Computed values

At the PBEsol+DMFT level, the point defect Bi_Si (site 1 of 3) in vanadium nickel silicide VNi2Si3 (P-4m2, tetragonal) (16.7% Bi) shows a largest screened d-shell local moment in the paramagnetic phase of 1.139 μB and a largest instantaneous d-shell magnetic moment of 2.218 μB. At the r2SCAN level, the point defect Ta_Co⁰ (next to 8 Co, 1 Nb and 3 W) in TaNbW2Co12 intermetallic (P3m1, trigonal) (48-atom cell) shows an average outward movement of the atoms coordinating the defect site of 0.075 Å and a displacement d_max of the most displaced host atom of 0.149 Å. At the PBEsol+D3 level, P4Se3S3 (P21, monoclinic) (remark: doubtful) shows a direction-averaged hole mass m_h (harmonic mean) of 2.786 m0. At the r2SCAN level, the point defect v_Sc⁰ in MgScGa intermetallic (P31m, trigonal) (27-atom cell) shows a mean density of states in a window of roughly ±0.4 eV centred on E_F of 0.447 states/eV per atom. According to GW (G₀W₀@r2SCAN), Ga2BP3 (Cm) has a theoretical maximum bandgap in the neighbourhood of the Fermi energy of 1.490 eV and a theoretical E_LUMO − E_HOMO of 1.490 eV. At the HSE06 level, the (110) surface of SrSiAs2 (I-42d) (10.1 Å film) shows a theoretical smallest valence-to-conduction band gap at the same k-point of 2.087 eV. At the PBEsol level, LaPdAuSn2 intermetallic (P21/m, monoclinic) shows a bulk modulus B of 99 GPa. According to LDA, Cr3Ge (Pm-3n) has a mean density of states in a window of roughly ±0.4 eV centred on E_F of 0.757 states/eV per atom. At the HISS level, a (10-10)-oriented surface of Sr3RhIn3Sn2 intermetallic (P-62m, hexagonal) (6.7 Å film) shows a theoretical energy band gap of 0.00 eV. According to vdW-DF-cx, CsRbH2Cl4 (I422, tetragonal) has a formation energy of -1.59 eV per atom. According to r2SCAN+D3(BJ), an ultrathin sheet of ScSb3Se4Te2 (Pm, monoclinic) (1 layer) (remark: doubtful) has an IP of 4.78 eV. According to HSE06, the barium strontium silver oxide BaSr2Ag3O6 (C2/m, monoclinic) has a formation energy of -1.38 eV per atom.